We ran MACE-MPA-0+D3(BJ) (machine-learned potential) on a neutral Ru-on-Fe antisite in RuFeP4 (space group P2/m) (24-atom cell, from the pure elements) and found that its defect formation enthalpy ΔH_f is 0.09 eV.
When a (101̄0)-oriented film of TaW₆ (film thickness ~10 Å, {541}-oriented with respect to the parent cubic axes) is calculated with PBEsol, the DOS near E_F (about ±0.2 eV) is 0.701 states/eV per atom.